Computed values

HSE06 gives Nb_Mg in tetragonal MgF2 a distance from the Nb atom to its nearest neighbour, F (charge +3) of 1.91 Å, a displacement of the Nb atom from the lattice site (charge +3) of 0.50 Å, a distance from the Nb atom to its nearest neighbour, F (charge +2) of 1.93 Å, a displacement of the Nb atom from the lattice site (charge +2) of 0.00 Å, a distance from the Nb atom to its nearest neighbour, F (charge +1) of 2.03 Å and a displacement of the Nb atom from the lattice site (charge +1) of 0.01 Å.